DFT results

Crystal; Method; Remark; Result
Ga₀.₁₂₅In₀.₈₇₅P/Al₀.₈₇₅In₀.₁₂₅As interface on a (001) In₀.₆₈₇₅Al₀.₃₁₂₅P substrate; HSE06 with spin–orbit coupling; -; "conduction band step from Ga0.125In0.875P to Al0.875In0.125As 0.396 eV; valence band step from Al0.875In0.125As to Ga0.125In0.875P 0.035 eV; theoretical energy gap of Ga0.125In0.875P 1.464 eV; theoretical energy gap of Al0.875In0.125As 1.895 eV"
Sc(0001)/RuO₂(110) interface; r²SCAN+rVV10; -; vertical distance across the interface 0.42 angstrom
film of AgGaTe₂(110) on SrBi₂O₄(100); r²SCAN+rVV10; -; "work per unit area to separate the interface into two free surfaces 0.25 J m⁻²; shortest interatomic distance across the interface 1.93 angstrom; interfacial dipole shift 2.00 eV"
Fm-3m SrF2(111) on monolayer SnS2; r²SCAN+rVV10; "an idealized interface; this method failed its lab check"; "reciprocal of the relaxed-ion interface capacitance per unit area 6.2 m²/F; relaxed-ion interfacial contribution to the equivalent oxide thickness 2.1 angstrom"